First-principles data

With r2SCAN, we obtain for Ru<sub>2</sub>Ge<sub>3</sub> (ruthenium germanide) (space group No. 60) a max. principal κ<sub>L</sub> (300 K, BTE, r2SCAN) of 3.20 W m⁻¹ K⁻¹.